Calculated properties

- P2SiSr in P3m1, trigonal: LDA volume per atom 25.2 Å^3/atom
- Ge2SeTe in R-3m, rhombohedral: PBE volume per atom 24.9 Å^3/atom
- cubic AlLaO3 in Pm-3m, cubic: PBEsol+D3 (remark: doubtful: it includes the strain energy of another functional's geometry) total energy with respect to the R-3c structure 0.17 meV/atom
- rock-salt HfN in Fm-3m, cubic, (001) plane strained biaxially by -2.4%, remaining dimensions unchanged: PBE lowest optical phonon frequency at Γ (imaginary shown as negative) 486.9 cm⁻¹